Computed values

transition-state theory on HSE06-D3(BJ)//r2SCAN+rVV10 with a CCSD(T) cluster correction gives the reaction O-SnMe3* + NH3 → O-SnMe2(NH2)* + CH4 (co-reactant's ligand exchange; following O-H* + SnMe4 → O-SnMe3* + CH4; the grafted Sn is bonded to one O of the surface) on α-cristobalite SiO2(101) with a single-silanol density of 4.9 nm⁻² (cell area 1.63 nm²) (remark: r2SCAN+rVV10 missed its lab check on barriers; a higher saddle may lie on the way) a log10 of the reaction rate per free site (s⁻¹) from the gas phase at 1 Torr and 100 °C of -15.2, a log10 of the reaction rate per free site (s⁻¹) from the gas phase at 1 Torr and 200 °C of -11.7, a log10 of the reaction rate per free site (s⁻¹) from the gas phase at 1 Torr and 300 °C of -9.3, a log10 of the reaction rate per free site (s⁻¹) from the gas phase at 1 Torr and 400 °C of -7.7, a log10 of the rate constant (s⁻¹) for reaction from the adsorbed state at 100 °C of -12.5 and a log10 of the rate constant (s⁻¹) for reaction from the adsorbed state at 200 °C of -7.4.
transition-state theory on r2SCAN+rVV10 predicts that the etch step (*Si)2SiF2 + Cl2(g) → (*Si)SiClF2 + *SiCl (Cl2 breaking the Si-Si back bond; once the site has reacted with 1 F2) on Si(100)-(2×1), with one F on each dimer atom (1.18 nm² cell) (remark: this method missed its lab check on barriers; a lower path may exist; for an etchant aimed at that atom, though a free one may go elsewhere) has a log10 of the reaction rate per free site in s⁻¹ from the gas phase at 1 Torr and 25 °C of -3.7, a log10 of the reaction rate per free site in s⁻¹ from the gas phase at 1 Torr and 250 °C of -1.1, a log10 of the reaction rate per free site in s⁻¹ from the gas phase at 1 Torr and 600 °C of 0.5, a log10 of the rate constant in s⁻¹ for reaction from the adsorbed state at 25 °C of 2.4, a log10 of the rate constant in s⁻¹ for reaction from the adsorbed state at 250 °C of 6.4 and a log10 of the rate constant in s⁻¹ for reaction from the adsorbed state at 600 °C of 8.6.
transition-state theory on RPBE//r2SCAN+rVV10 gives the reaction Si2H6(g) + H* → Si2H5* + H2(g) (exchange with a surface group; the molecule's Si atom gives one of its own H atoms to the leaving group, and takes the surface's) at a surface Ge atom on hydrogen-covered germanium (001) 2×1 surface (2.56 nm² supercell) (remark: not checked against measurements) a log10 of the reaction rate per free site in s⁻¹ from the gas at 1 Torr and 300 °C of -16.8, a log10 of the reaction rate per free site in s⁻¹ from the gas at 1 Torr and 400 °C of -13.7 and a log10 of the reaction rate per free site in s⁻¹ from the gas at 1 Torr and 500 °C of -11.5.
transition-state theory on rev-vdW-DF2//r2SCAN+rVV10 gives the reaction AsH3(g) → AsH2* + H* (dissociative adsorption; AsH2 goes to the In atom and H to the P atom) at two top atoms that face each other across a trough (bare In and bare P) on clean InP(110) (1.47 nm² cell) (remark: r2SCAN+rVV10 missed its lab check on barriers) a log10 of the reaction rate per free site (s⁻¹) from the gas phase at 1 Torr and 400 °C of 4.6, a log10 of the reaction rate per free site (s⁻¹) from the gas phase at 1 Torr and 550 °C of 4.3, a log10 of the reaction rate per free site (s⁻¹) from the gas phase at 1 Torr and 700 °C of 4.1, a log10 of the rate constant (s⁻¹) for reaction from the adsorbed state at 400 °C of 10.7, a log10 of the rate constant (s⁻¹) for reaction from the adsorbed state at 550 °C of 11.0 and a log10 of the rate constant (s⁻¹) for reaction from the adsorbed state at 700 °C of 11.2.